Computed values

| formula | space group | case | method | remark | result |
|---|---|---|---|---|---|
| Mn3Pt | Pmmn, No. 59 | - | DFT-r2SCAN | - | field gradient Vzz (Pt) 5.74 ×10²¹ V/m²; field gradient's asymmetry (Pt) 0.83 |
| Ba2TiO4 | P21/c | C on O's site, site 4e at 0.14 0.68 0.64, in the growth that favours it most | r²SCAN with HSE06 band edges | further charges may be stable | formation energy with Fermi level at valence band top (charge +4) -7.92 eV; formation energy with Fermi level at valence band top (charge +3) -5.01 eV; formation energy with Fermi level at valence band top (charge +2) -2.36 eV; formation energy with Fermi level at valence band top (charge +1) 0.44 eV |
| cuprite Cu2O(110)/stannite Cu2CdSnTe4(001) heterojunction | - | - | r²SCAN+rVV10 with HSE06 band edges | this method missed its lab check | valence offset (film less substrate) -0.29 eV |
| Cu on AlGaSb2(001) | - | - | DFT-r2SCAN | - | interface energy 0.83 J/m² |
| Ni8IrPt2 | P-1 | 193Ir Mössbauer spectrum | DFT-r2SCAN | - | quadrupole splitting (Ir) 1.00 mm/s; field gradient Vzz (Ir) 5.62 ×10²¹ V/m²; field gradient's asymmetry (Ir) 0.99 |
| half-Heusler TiRhSb | - | free carriers (electrons) | HSE06 with spin–orbit coupling | - | Seebeck coefficient at 900 K (doping 1e+18 per cm³) -826 μV/K; Seebeck coefficient at 900 K (doping 1e+19 per cm³) -657 μV/K; Seebeck coefficient at 900 K (doping 1e+20 per cm³) -459 μV/K; Seebeck coefficient at 900 K (doping 1e+21 per cm³) -265 μV/K |
| Zr6RuIr | I4/mmm | - | DFT-r2SCAN | - | field gradient Vzz (Ir) -2.81 ×10²¹ V/m²; field gradient's asymmetry (Ir) 0.00 |
| YAgO2 | P63/mmc | electrons | HSE06 with spin–orbit coupling | - | highest power factor over relaxation time (900 K) 21 ×10¹⁰ W/(m K² s) |
| RbSmO2 | R-3m, No. 166 | carbon substitutional on oxygen, in the growth that favours it most | r²SCAN with HSE06 band edges | further charges may be stable | formation energy with Fermi level at valence band top (charge +3) -1.47 eV |
| Sm3Au3Bi4 | I-43d, No. 220 | vacancy on the samarium sublattice | DFT-HSE06 | further charges may be stable; 4f levels left out | transition level above valence band (-1/-3) 0.27 eV; transition level below conduction band (-1/-3) 0.50 eV |
| YMgIr4 | F-43m, No. 216 | Ir-193 Moessbauer spectrometry | DFT-r2SCAN | - | quadrupole splitting (Ir) -3.11 mm/s; field gradient Vzz (Ir) -20.2 ×10²¹ V/m²; field gradient's asymmetry (Ir) 0.00 |
| LaMnN2 | C2, No. 5 | - | DFT-r2SCAN | - | nearest neighbours (Mn–N) 1.78 Å; nearest neighbours (La–N) 2.44 Å |
| CoAl2Se4 | R-3m, No. 166 | - | DFT-r2SCAN | - | Curie Weiss temperature -147 K |
| WMoS4 | P-3m1 | - | HSE06 with spin–orbit coupling | - | undoped conductivity over relaxation time (a, 600 K) 2.4e-05 ×10¹⁸ per Ω m s; undoped conductivity over relaxation time (c, 600 K) 1.5e-06 ×10¹⁸ per Ω m s; undoped conductivity over relaxation time (c, 900 K) 0.00025 ×10¹⁸ per Ω m s |
| fergusonite lanthanum niobate | C2/c, No. 15 | lanthanum-on-niobium antisite defect, in the growth that favours it most | r²SCAN with HSE06 band edges | - | formation energy with Fermi level in mid gap 0.53 eV |
| CaMnTeO6 | P-31c, No. 163 | - | r²SCAN with spin–orbit coupling | - | orbital moments (spins along [−0.04 0 1], Mn) -0.014 μB; orbital moments (spins along [1 0 0.01], Mn) -0.014 μB |
| Rb6PuO6 | R-3, No. 148 | - | r²SCAN+U | - | sizes of spin moments (with spin-orbit coupling, Pu) 0.00 μB; net spin moment (with spin-orbit coupling) 0.00 μB per formula unit |
| SrZr0.375Hf0.625O3 | Pnma | random alloy | DFT-HSE06 | - | calculated gap bowing 0.25 eV |
| MoMn2SnN | P4/mmm, No. 123 | - | r²SCAN with spin–orbit coupling | - | orbital moments (spins along c, Mn) 0.023 μB; orbital moments (spins along a, Mn) 0.032 μB |
| K3Ca(AsO4)2 | C2/m, No. 12 | - | r²SCAN shifted to the HSE06 gap | - | Abbe number 7.5 |
| Nb9O21(PO4) | I-4 | interstitial Nb | r²SCAN with HSE06 band edges | further charges may be stable; By its imaginary polar vibration the perfect crystal would distort at 0 K, and these numbers are for the undistorted form | transition level below conduction band (+5/+4) 0.63 eV |
| MnFe6Ga | P-6m2 | - | r²SCAN with spin–orbit coupling | - | orbital moments (spins along c, Mn) 0.010 μB; orbital moments (spins along a, Mn) 0.009 μB |
| RbMnZrSe3 | Cmcm, No. 63 | - | r²SCAN with spin–orbit coupling | - | orbital moments (spins along b, Mn) 0.026 μB; orbital moments (spins along b, Zr) -0.026 μB; orbital moments (spins along a, Mn) 0.026 μB; orbital moments (spins along a, Zr) -0.023 μB |
| TiCoPtCu | Pmmm, No. 47 | - | DFT-r2SCAN | The state that began with all its spins parallel has lost its moments, and lies 12 meV per spin above this order in r2SCAN, which is far less than parallel spins do in the model. So its spins don't follow the model, and none of these values can be relied on | mean spins by Hirshfeld partitioning (Co) 1.05 μB |
| Ba4Hf3O10 | I4/mmm, No. 139 | niobium substitutional on hafnium, site 2a at 0 0 0, in the growth that favours it most | r²SCAN with HSE06 band edges | - | formation energy with Fermi level at valence band top (charge +1) -3.70 eV; formation energy with Fermi level at valence band top (charge 0) 0.52 eV; formation energy with Fermi level at valence band top (charge -1) 5.11 eV |
| BaAl4O7 | Pmn21, No. 31 | cobalt substitutional on aluminum, site 4b at 0.25 0.18 0.47, in the growth that favours it most | r²SCAN with HSE06 band edges | - | formation energy with Fermi level in mid gap 0.71 eV |
| M-YTaO4 | C2/c | Co on Ta's site, in the growth that favours it most | r²SCAN with HSE06 band edges | - | formation energy with Fermi level at valence band top (charge +2) 0.44 eV |
| F-43m AlP(100) on F-43m CuCl(100), fit 2 | - | - | r²SCAN+rVV10 | this method missed its lab check | conduction offset (film less substrate) -0.15 eV |
| YMgAu4Al2 | R-3m | - | DFT-r2SCAN | - | field gradient Vzz (Y) -0.18 ×10²¹ V/m² |
| VRu | P2/m, No. 10 | - | r²SCAN with spin–orbit coupling | - | magnetic anisotropy constant 0.088 MJ/m³; magnetic anisotropy energy 0.022 meV per magnetic atom |
| Ta2Co3Zn2 | R-3m | - | r²SCAN with spin–orbit coupling | - | orbital moments (spins along c, Ta) 0.019 μB; orbital moments (spins along a, Ta) 0.008 μB |
| Ba2MgAg | Amm2, No. 38 | - | DFT-r2SCAN | - | field gradient Vzz (Mg) 0.79 ×10²¹ V/m²; field gradient's asymmetry (Mg) 0.88; quadrupole coupling size (Mg) 3.79 MHz; highest NQR line (Mg) 1.02 MHz; field gradient Vzz (Ag) -4.13 ×10²¹ V/m²; field gradient's asymmetry (Ag) 0.96 |